Computed values

Compound	Symmetry	Case	Theory	Remark	Result
SiHSiH/Rh(100)	-	-	RPBE//rev-vdW-DF2	the same calculation in rev-vdW-DF2 missed its lab check; an adsorbate has partly split	reaction energy of formation from gaseous SiH4 and gaseous H2 -4.19 eV
AlN	-	platinum atom occupying an aluminum lattice site, charge +2, spin 1/2, about Cs symmetry, nucleus: Al with 4 N at 1.86 to 1.90 Å, 3.23 Å from the atom with the most spin, mean of 2 alike	r²SCAN on HSE06 geometries	the isotropic part lacks core polarization	²⁷Al Fermi contact coupling A_iso 4.00 MHz; ²⁷Al anisotropic hyperfine constant b (A∥ = a + 2b) 1.79 MHz
wurtzite GaN	P63mc	S on N's site next to Zn on Ga's site, charge 0, Cs symmetry, local vibrational mode: the 2nd highest of 3, in a phonon gap	RPBE at r²SCAN's lattice	its lab check passed, but had no case like this	harmonic vibrational frequency 409 1/cm
C₃≡Si• defect near the nitrided SiO2/4H-SiC interface on the (0001) and (000-1) faces	-	0.7 Å into the 4H-SiC from interface 1, the Si face, (0001), of 4H-SiC against nitrided SiO2, total charge -1, reaction: Si-H + H in a bond of the channel → bare Si + H2	HSE06 hybrid DFT	one path at one site in one model; the bonds that change differ from those named; only one step of a longer route, starting from an intermediate; this method missed its lab check	energy barrier from the initial state to the transition state 1.50 eV; barrier height for the reverse reaction 0.74 eV; reaction energy, ΔE 0.76 eV
NbAs	I4_1md	brittle cleavage parallel to the (001) crystallographic plane, structure type: NbAs, bulk layer spacing at the cut: 1.97 Å, terminations of the two faces: Nb/As	r²SCAN+rVV10 on r²SCAN geometries	not checked against measurements; r2SCAN probably overstates the clean faces' magnetism	rigid decohesion energy (sum over both surfaces, no relaxation) 4.66 J/m^2; critical stress σ_c for rigid cleavage, estimated at the r²SCAN peak-stress opening 30.6 GPa
amorphous indium gallium zinc oxide with an atomic ratio of In:Ga:Zn = 3:2:1	-	O atom (bonded to 2 In and 2 Ga; 3.99 Å from the defect) at an O vacancy holding one H (charge -1; as H on metal; the missing O was bonded to 2 In and 2 Ga; nearest metals Ga at 1.7 Å, Ga at 1.9 Å, In at 2.9 Å, In at 3.4 Å and In at 3.4 Å)	LAK on r²SCAN geometries	such values missed their lab check; a learned potential made the glass; it may ionize in a larger cell; metals trap two of the electrons, and in HSE06 such forms are almost never as stable as charge +1; includes a lasting rearrangement of the glass	¹⁷O C_Q -3.28 MHz
bare β-Si3N4(0001)	-	Cl atom (bonded to Cl, and to Si of the surface) of intact adsorbed Cl2, coverage 0.67 per nm²	PBEsol ΔSCF on r²SCAN+rVV10 geometries	its lab check passed, but had no case like this; the surface is metastable, as it has a lower form; at best metastable, as a reacted form is lower; less sure, as electrons probably drifted into a level that the hole pulls down	Cl 2p3/2 core-level binding energy (CLBE, from the surface's pre-adsorption vacuum level, aligned to one measured peak) 206.55 eV
interfacial Al dangling bond backed by three N, with F added, in Si3N4 on the polar faces of Al0.25Ga0.75N	-	interface 1: metal-face Al0.25Ga0.75N(0001)/Si3N4, 0.7 Å into Al0.25Ga0.75N	HSE06 hybrid DFT	one site in one model; the site was built around H, so may be tight; a lower structure may be missing; not checked against measurements	passivation energy ΔE_pass w.r.t. molecular F2 at E_F − E_VBM = E_g/2 in Al0.25Ga0.75N (< 0 if exothermic) -4.62 eV; reaction energy of passivation by HF with 1/2 H2 released (negative if exothermic), E_F at mid-gap of Al0.25Ga0.75N -1.71 eV
indium zinc oxide (amorphous, 1 In per 1 Zn)	-	O atom (bonded to 1 In and 3 Zn; 2.90 Å from the defect) at an O vacancy (charge +2; the missing O was bonded to 1 In and 2 Zn; nearest metals Zn at 2.0 Å, In at 2.1 Å, Zn at 2.4 Å, Zn at 3.4 Å and Zn at 3.4 Å)	r2SCAN meta-GGA	not checked against measurements; a learned potential made the glass; includes a lasting rearrangement of the glass; without the cell's charged background, about 0.2 eV higher per unit of positive charge; with the core hole its sign may differ	O 1s XPS binding energy shift (initial-state approximation) referenced to the mean of all O sites in the defect-free film 0.25 eV; initial-state O 1s core-level binding energy shift relative to the same atom in the defect-free structure 0.34 eV
interstitial N at the coincidence interface of Si-terminated NiSi2(111) with N-terminated TiN(111)	-	solute coverage 1 atom per 0.88 nm², 7:12 coincidence cell, 10.9° rotation, TiN strained -2.8% and -2.8%	r2SCAN meta-GGA	this method missed its lab check; an idealized interface, with no sites tried inside the TiN; the fracture surfaces are metastable; the conductor would break within itself first	Rice-Wang strengthening energy per solute atom (positive = strengthening, negative = embrittling), solute remaining on the TiN surface 0.75 eV; shift in the work of separation per unit interface area due to segregation, for cleavage leaving the solute on TiN 0.14 J/m^2
Mo_Ti-doped cubic SrTiO3 (Pm-3m) at 3.7% Ti-site occupancy (6.2×10^20 cm^-3)	-	periodic array of neutral dopants, at the undoped r2SCAN lattice, site symmetry 4/mmm, no spin-orbit coupling	r2SCAN meta-GGA	not checked against measurements; another form is close in energy, and other methods may prefer it; its carriers are neither clearly free nor bound	calculated mean energy of the majority-spin Mo d level in the gap relative to the VBM 2.06 eV; calculated onset of the majority-spin Mo d-derived gap states above the VBM 1.83 eV; calculated highest energy of the majority-spin Mo d-like gap state above the top of the valence band 2.45 eV; occupation of the majority-spin Mo d level in the band gap 71 %; fraction on Mo of the majority-spin Mo d level in the gap 51 %
the aqueous cleavage of the Si-O bond of SiH(SiH3)2-OH (a cluster model of silicon) by water (helped by H3PO4)	-	3 further explicit waters, etchant at 1 mol/L, associative path	ωB97M-V/SMD//B3LYP-D4	this method missed its lab check	Gibbs free energy of the reactant complex relative to the separated reactants at 25 °C 13.0 kJ mol⁻¹; relative Gibbs energy of TS1 (Si-O bond forming and H transfer, 25 °C, separated reactants taken as zero) 60.6 kJ mol⁻¹; relative Gibbs energy of the intermediate adduct (25 °C, separated reactants taken as zero) 60.4 kJ mol⁻¹; ΔG of the product complex vs. separated reactants (25 °C) 20.9 kJ mol⁻¹